Calculated properties

Formula; Symmetry; Case; Theory; Formation energy [eV per atom]
LiNiF4; C2/m; -; DFT (r2SCAN); -2.39
Na2SnS3; C2/m; -; r²SCAN+rVV10; -1.05
ZrGaSi; Cmcm; spin polarisation off; DFT (r2SCAN); -0.62
ZrAs2O7; P2_1/c; -; DFT (r2SCAN); -2.05